[r²SCAN+rVV10] Cs₂NdSmSe₄ (#10): minimum Sm–Se interatomic distance = 2.94 Å, minimum Nd–Se interatomic distance = 2.97 Å, minimum Cs–Se interatomic distance = 3.57 Å
[r²SCAN+U] RbLi2CeBr6 (R-3): η of the EFG at Br = 0.50, size of the Br NMR quadrupolar coupling CQ = 25.4 MHz, maximum bromine nuclear quadrupole resonance (NQR) frequency = 13.2 MHz
[r2SCAN] Sc₅P₄O (#79): bulk modulus B = 95 GPa
[r2SCAN] ZnAl (#8): Zn-3d N(EF) per eV per Zn atom = 0.012, Al-3p N(EF) per eV per Al atom = 0.28
[r²SCAN+rVV10] C₁₄H₁₀Hg₂S₂ (#2): S 3p PDOS per atom integrated over occupied states = 3.9, sulfur 3p band centre (filled states only, valence band top at zero) = -4.21 eV
[r2SCAN] Hf₂Fe₂Al (#65): plasma frequency = 4.07 eV, Fermi velocity vF (rms) = 4.31 ×10⁵ m/s, ρ0λ product = 14.3 ×10⁻¹⁶ Ω m², smallest principal plasma frequency = 2.70 eV, max. plasma freq. = 4.93 eV, product of bulk resistivity and mean free path (ρ0λ) along the optimal axis = 9.61 ×10⁻¹⁶ Ω m²
[r2SCAN] MgPt₃B (#5): average volume of magnesium atoms by Bader partitioning = 5.2 Å³, average volume of platinum atoms by Bader partitioning = 19.5 Å³, average volume of boron atoms by Bader partitioning = 6.3 Å³
[r2SCAN] NbMoSi (#189): mean imaginary dielectric constant ε₂ due to interband transitions at wavelengths of 800 to 2500 nm = 30